DFT results

formula; space group; method; remark; ΔE vs. I-4 order [meV atom⁻¹]
InGaAl2N4; I-42m; r2SCAN+rVV10; doubtful: it includes the strain energy of another functional's geometry; 8.760
Hg2GeSe4; Aem2; r²SCAN; doubtful: it includes the strain energy of another functional's geometry; 67.88
In2GaAlN4; Fmm2; LDA; doubtful: it includes the strain energy of another functional's geometry; 34.13
HgInGaTe4; Ama2; optB88-vdW; -; 31.69
Zn4SSe2Te; Fmm2; PBE; -; -6.204
ZnGa2S4; Aem2; PBEsol; doubtful: it includes the strain energy of another functional's geometry; 14.09
GaAl2BN4; I-42m; PBE+D3(BJ); doubtful: it includes the strain energy of another functional's geometry; -30.94
Ag2ZnSiSe4; P1; PBE; -; 33.46